Computed values

Q: What does r2SCAN+rVV10 give for amorphous O60Sr20Ti20 (remark: a learned potential made the glass; this method failed its lab check; its conductivities tend to be low)?
A: The Allen-Feldman thermal conductivity (600 K) is 0.810 W/(m K).